{"compound": "rhombohedral Hf2CoCuGe2 (11-20)", "space_group": "R3m", "system": "film thickness 8.2 Å", "method": "HSE", "remark": "doubtful: the step to a band edge, which was taken from another method's bands, may not hold here", "E_vac − E_CBM [eV]": 3.89}